Calculated properties

Compound, Space group, System, Method, Remark, Isotropic component of the aluminum-27 hyperfine interaction [MHz], ²⁷Al anisotropic hyperfine constant b (A∥ = a + 2b) [MHz]
α-aluminum oxide, #167, "complex of substitutional Zr on the Al site and substitutional Zr on the Al site, charge -1, spin 1/2, about Ci symmetry, nucleus: Al with 6 O at 1.85 to 2.00 Å, 2.91 Å from the atom with the most spin, mean of 2 alike", r2SCAN on HSE06 geometries, the isotropic part lacks core polarization, 7.66, 0.38
wurtzite AlN, P63mc, "Be on Al's site next to Li on Al's site, charge -1, spin 1, about C1 symmetry, nucleus: Al with 4 N at 1.85 to 1.92 Å, 3.09 Å from the atom with the most spin", r2SCAN on HSE06 geometries, the isotropic part lacks core polarization, -12.3, 0.37